With r²SCAN, we obtain for Au2ZnGeTe4 (I-4) (remark: without LO-TO splitting) a top zone-centre optical mode of 208 1/cm. With HISS, we obtain for tetragonal AuPd$_{2}$Zn$_{3}$ (P4/mmm) (remark: without LO-TO splitting) a top zone-centre optical mode of 199 1/cm. With r²SCAN, we obtain for rhombohedral AlBiO$_{6}$Zn$_{2}$ (R3) (under biaxial strain of -3% in the (11$\bar{2}$0) plane) (remark: without LO-TO splitting) a top zone-centre optical mode of 669 1/cm. With PET-MAD-S 1.6 (machine-learned potential), we obtain for tetragonal Au$_{2}$CdSiTe$_{4}$ (I$\bar{4}$2m) (remark: without LO-TO splitting) a top zone-centre optical mode of 327 1/cm. With MACE-MPA-0 (machine-learned potential), we obtain for orthorhombic O$_{2}$PdRb$_{2}$ (Cmc2$_{1}$) (using the K$_{2}$PdO$_{2}$ cell parameters) (remark: without LO-TO splitting) a top zone-centre optical mode of 441 1/cm. Calculations on cubic double perovskite MnO$_{6}$Sr$_{2}$Te with PET-OMat-S (machine-learned potential) (remark: not the ground state; without LO-TO splitting) yield a top zone-centre optical mode of 677 1/cm. With r²SCAN, we obtain for monoclinic Ca$_{2}$FN$_{2}$ (C2/c) (under biaxial strain of -2% in the (001) plane) (remark: without LO-TO splitting) a top zone-centre optical mode of 1268 1/cm. Calculations on monoclinic Ag$_{2}$Br$_{4}$Pb (C2/m) (+1.5% biaxial strain parallel to (010), zero out-of-plane strain) with GFN1-xTB (tight binding) (remark: doubtful: it relaxed to a cell whose proportions differ from the given one's by over 8%; without LO-TO splitting) yield a top zone-centre optical mode of 174 1/cm. With PET-OMAD-S (machine-learned potential), we obtain for InSbS4 (C2/m) (remark: without LO-TO splitting) a top zone-centre optical mode of 332 1/cm. Calculations on tetragonal GeS$_{4}$SrZn (I$\bar{4}$) with GGA-PBEsol (remark: without LO-TO splitting) yield a top zone-centre optical mode of 390 1/cm. Calculations on tetragonal FH$_{2}$K$_{2}$Rb (I4/mmm) (under biaxial strain of +1.5% in the (001) plane) with r²SCAN (remark: without LO-TO splitting) yield a top zone-centre optical mode of 771 1/cm. Calculations on hexagonal AlOV$_{2}$ (P6$_{3}$/mmc) with GGA-PBEsol (remark: without LO-TO splitting) yield a top zone-centre optical mode of 567 1/cm. Calculations on rhombohedral BaCsF$_{3}$ (R3c) with GGA-PBEsol (remark: without LO-TO splitting) yield a top zone-centre optical mode of 373 1/cm. Calculations on tetragonal ordered W$_{0.75}$Mo$_{0.25}$Ge$_{0.25}$Si$_{1.75}$ (P4mm) with PET-MAD-S 1.6 (machine-learned potential) (remark: without LO-TO splitting) yield a top zone-centre optical mode of 449 1/cm. Calculations on Sr2H2O2ClBr (P3m1) with GGA-PBEsol (remark: without LO-TO splitting) yield a top zone-centre optical mode of 3625 1/cm. Calculations on Ta3W5 (Cmmm) with EAM (force field) (remark: without LO-TO splitting) yield a top zone-centre optical mode of 211 1/cm.